DFT results

monoclinic Ge$_{3}$Si$_{4}$Sn (Pm) was studied in HSEsol, where its calculated minimum direct band gap equals 0.356 eV. Within DFT-LDA, monoclinic Ge$_{4}$SSe$_{3}$ (P2$_{1}$) (+2.4% axial strain along [010] at fixed cross-section) is found to have a calculated minimum direct band gap of 1.013 eV.